ordered Mo0.75W0.25O3 (P4)
functional: r²SCAN
formation energy: -2.1 eV per atom

W5Ag (Cmmm)
functional: r²SCAN
volume: 16 Å³ per atom